First-principles data

compound  case  theory  remark  result
thermal ALD of TiSi2 on Si-terminated C54-TiSi2(111) from Ti(CH3CH(CH3)O)4, then Si2Cl6, then H2  doses: 10 Pa for 2 s then 100 Pa for 10 s then 100 Pa for 10 s, with 5 s purges  a mean-field microkinetic model on r²SCAN+rVV10//rev-vdW-DF2 (worse than guessing on published processes)  this model missed its lab check; the model has no sink for the precursor's carbon, so any that stays limits growth; saturation is unsure, as dense layers rebuild the surface; no growth of TiSi2, with solid SiC favoured; that may be false, as this functional puts deposition too far uphill; not yet steady  net growth per cycle of silicon at a deposition temperature of 200 °C 0.0076 atoms/nm²; net growth per cycle of titanium at a deposition temperature of 200 °C 0.0054 atoms/nm²; net growth per cycle of silicon at a deposition temperature of 400 °C 0.018 atoms/nm²; net growth per cycle of titanium at a deposition temperature of 400 °C 0.00 atoms/nm²
thermal ALD of WSi2 on Si-terminated tetragonal WSi2(112) from WO2Cl2, then SiH2I2  doses: 10 Pa for 2 s then 100 Pa for 10 s, with 5 s purges  a mean-field microkinetic model on rev-vdW-DF2 (worse than guessing on published processes)  this model missed its lab check; some by-products' volatility is assumed; saturation is unsure, as dense layers rebuild the surface; no growth of WSi2, with solid SiO2 favoured; that may be false, as this functional puts deposition too far uphill; not yet steady  net growth per cycle of silicon at a deposition temperature of 400 °C 0.00 atoms/nm²; net growth per cycle of tungsten at a deposition temperature of 400 °C 0.00 atoms/nm²
Ta(CH3O)5/SiH3Cl thermal ALD of TaSi2 (Ta(CH3O)5 dosed first) on Si-terminated TaSi2(10-12)  doses: 10 Pa for 2 s then 100 Pa for 10 s, with 5 s purges  a mean-field microkinetic model on optB88-vdW//rev-vdW-DF2 (worse than guessing on published processes)  this model missed its lab check; growth from the precursor alone may be false; the model has no sink for the precursor's carbon, so any that stays limits growth; saturation is unsure, as dense layers rebuild the surface; no growth of TaSi2, with solid SiC favoured; that may be false, as this functional puts deposition too far uphill  net growth per cycle of silicon at a deposition temperature of 100 °C 0.00 atoms/nm²; net growth per cycle of tantalum at a deposition temperature of 100 °C 0.00 atoms/nm²; net growth per cycle of silicon at a deposition temperature of 200 °C 0.00 atoms/nm²; net growth per cycle of tantalum at a deposition temperature of 200 °C 0.00 atoms/nm²; net growth per cycle of silicon at a deposition temperature of 400 °C 0.058 atoms/nm²; net growth per cycle of tantalum at a deposition temperature of 400 °C 0.029 atoms/nm²